Simulation summary

Pd4SiGe (P-6m2) was studied in WC (remark: doubtful: it includes the strain energy of another functional's geometry), where its E$_{form}$ equals -0.5 eV atom⁻¹. Fe2ZrO4 (Fd-3m) was studied in PET-OMat-S (machine-learned potential), where its Hill shear modulus equals 36.47 GPa, its isotropic Young's modulus in the Voigt–Reuss–Hill (VRH) scheme equals 100.8 GPa, its elastic stiffness constant C$_{11}$ equals 179.8 GPa, its elastic stiffness constant C$_{12}$ equals 122.4 GPa and its elastic stiffness constant C$_{44}$ equals 42.81 GPa. rhombohedral CsPt$_{2}$Se$_{3}$ (R$\bar{3}$m, #166) (P = 4 GPa) was studied in PBE, where its cell parameter a equals 7.398 Å, its lattice constant c equals 19.99 Å, its calculated density equals 7.993 g/cm^3, its ⟨d$_{NN}$⟩ equals 2.623 Å, its shortest Pt–neighbor distance in the first coordination shell equals 2.453 Å and its longest center-to-vertex distance in the Pt coordination polyhedron equals 2.532 Å. orthorhombic SiSe2 (Ibam) (-0.75% biaxial strain in the (001) plane) was studied in rev-vdW-DF2, where its computed bandgap equals 1.4 eV. Experimentally, unstrained SiSe2 (phase not stated) has a band gap of 2.4 eV. tetragonal BaSrTi$_{2}$O$_{6}$ (P4/mmm, #123) was studied in PBE, where its E$_{form}$ equals -3.1 eV atom⁻¹. akimotoite (MgSiO$_{3}$) (R$\bar{3}$, #148) (-2% isotropic strain within the (0001) plane) was studied in PBE, where its computed bandgap equals 6.1 eV. Experimentally, unstrained MgSiO3 (enstatite, Pbca) has a band gap of 8.8 eV (300 K, normal-incidence specular reflectance). Within SCAN, tetragonal Mn$_{6}$AgZnN$_{2}$ (P4/mmm, #123) (remark: doubtful: it includes the strain energy of another functional's geometry) is found to have an E$_{form}$ of -0.1 eV atom⁻¹. TaTiGe2 (Immm) was studied in PBEsol, where its E$_{form}$ equals -0.4 eV atom⁻¹. Within PBEsol, trigonal InAl$_{2}$P$_{3}$ (P3m1, #156) (P = 8 GPa) is found to have a computed bandgap of 0.9 eV. rhombohedral SnSiO$_{4}$ (R$\bar{3}$m, #166) (P = 4 GPa) was studied in r²SCAN, where its cell volume per atom equals 22 A^3/atom. Within PBE, tetragonal BaO$_{2}$ is found to have a calculated density of 5.442 g/cm^3, a ⟨d$_{NN}$⟩ of 1.907 Å, a cell parameter a of 3.853 Å and an avg. NN distance at the Ba site (10 neighbors) of 2.807 Å. Measurements on it find a density of 5.43 g/cm³ (tetragonal) and a = 3.815, c = 6.851 Å (tetragonal CaC2 type, 298 K). Ti6AlSiC4 (P-6m2) (+1% biaxial strain in the (0001) plane) was studied in PBE, where its cell volume per atom equals 13 A^3/atom.